At the HSE06 level, tetragonal cesium gold iodide (Cs3Au2I) [P4/mmm, tetragonal] shows a calculated VBM–CBM gap of 2.00 eV.